formula, space group, case, method, DOS near EF (about ±0.2 eV) [states/eV per atom]
RhCu₃Ga₃(0001) surface, #176, 4.1 Å thick, HSE06 hybrid DFT, 0.640
WIr, -, "(110)-oriented film, ~8 Å thick, outermost Ir replaced by Rh", HSE06 hybrid DFT, 0.551
Ag₂Cu₇(110) surface, #139, 7.7 Å thick, GGA-PBEsol, 0.311
ScAuIn(101̄0) surface, #189, 17.6 Å thick, r²SCAN+SOC, 0.495